Calculations on neutral antisite magnesium on the lanthanum sublattice in Ni2LaMgSi2 [P-3m1] (supercell size: 24 atoms) with r²SCAN yield a D(E) averaged from about 0.4 eV below to about 0.4 eV above EF of 0.525 states/eV per atom.

With r2SCAN+rVV10, we obtain for CuAgCo [C2/m] a D(E) averaged from about 0.2 eV below to about 0.2 eV above EF of 0.521 states/eV per atom, a spin polarization near the Fermi level of -52.90 % and a maximum site-projected spin moment of 1.958 μ_B.

Calculations on Bi2Ca3NaH [Immm] with r²SCAN yield a V/N of 26.7 Å^3/atom.

With GGA-PBEsol, we obtain for SrEuAg2Cu2Ge4 [C222] a crystallographic density Dx of 7.620 g cm⁻³, a mean nearest-neighbour (NN) spacing of 2.654 angstrom, a unit cell dimension a of 6.047 angstrom, a b lattice parameter of 10.46 angstrom, a cell parameter along the c axis of 6.019 angstrom and an average distance d_avg from Sr to the 16 nearest atoms of 3.320 angstrom.